Calculated properties

## Fe-Ni compound FeNi2 [P-3m1]
EAM (force field) results
elastic stiffness constant C44: 55.33 GPa
polycrystalline Poisson's ratio ν (Hill average): 0.320
longitudinal sound velocity v_l (polycrystalline): 5.264 km/s
aggregate shear-wave velocity V_S: 2.710 km/s
Debye temperature from elastic constants: 405.0 K

## Ta-Mn-In compound Ta2MnIn [P4/mmm], lattice fixed to that of Hf2MnIn
PBEsol results
elastic stiffness constant C44: 6.89 GPa

## V2CS [P63/mmc]
PET-MAD-S 1.6 (machine-learned potential) results
elastic stiffness constant C44: 115.1 GPa
polycrystalline Poisson's ratio ν (Hill average): 0.250
longitudinal sound velocity v_l (polycrystalline): 7.801 km/s
aggregate shear-wave velocity V_S: 4.501 km/s
Debye temperature from elastic constants: 660.4 K

## Y-Au-Ag compound Y2AuAg3 [P4mm]
SevenNet-0 (machine-learned potential) results
elastic stiffness constant C44: 20.81 GPa
polycrystalline Poisson's ratio ν (Hill average): 0.377
longitudinal sound velocity v_l (polycrystalline): 3.387 km/s
aggregate shear-wave velocity V_S: 1.504 km/s
Debye temperature from elastic constants: 181.0 K

## Cr4Zn2CAs [P-3m1]
r2SCAN results
remark: doubtful
elastic stiffness constant C44: 57.74 GPa
polycrystalline Poisson's ratio ν (Hill average): 0.261
longitudinal sound velocity v_l (polycrystalline): 4.758 km/s
aggregate shear-wave velocity V_S: 2.707 km/s
Debye temperature from elastic constants: 374.7 K

## Mn6CAs2 [P-31m], at 10 GPa
MACE-MPA-0 (machine-learned potential) results
elastic stiffness constant C44: 42.02 GPa
polycrystalline Poisson's ratio ν (Hill average): 0.368
longitudinal sound velocity v_l (polycrystalline): 5.964 km/s
aggregate shear-wave velocity V_S: 2.723 km/s
Debye temperature from elastic constants: 406.3 K

## U-Ni-Sn compound UNiSn2 [P4/nmm]
PET-OMat-S (machine-learned potential) results
remark: not the ground state
elastic stiffness constant C44: 32.48 GPa
polycrystalline Poisson's ratio ν (Hill average): 0.298
longitudinal sound velocity v_l (polycrystalline): 3.542 km/s
aggregate shear-wave velocity V_S: 1.898 km/s
Debye temperature from elastic constants: 226.7 K

## GaSc3N3As [P3m1]
SevenNet-l3i5 (machine-learned potential) results
remark: doubtful: it relaxed to a cell whose proportions differ from the given one's by over 8%
elastic stiffness constant C44: 5.50 GPa
polycrystalline Poisson's ratio ν (Hill average): 0.429